At the LDA+SOC level, rhombohedral NaCeSe2 (R-3m) shows a largest local spin magnetic moment μ_spin of 0.868 μB and a max. abs. orbital moment on a single atom of 1.050 μB.